Calculated properties

InGaZnO4 (amorphous), O atom (bonded to 2 In, 1 Ga and 1 Zn; 3.26 Å from the defect) at interstitial H (charge -1; as a hydroxyl; nearest metals Zn at 2.2 Å, Ga at 2.2 Å, Ga at 2.6 Å, Zn at 2.8 Å and In at 3.1 Å)
functional: LAK on r²SCAN geometries
remark: such values missed their lab check; a learned potential made the glass; metals trap two of the electrons, and in HSE06 such forms are almost never as stable as charge +1; includes a lasting rearrangement of the glass
electric quadrupole coupling constant C_Q of the O-17 nucleus: -3.08 MHz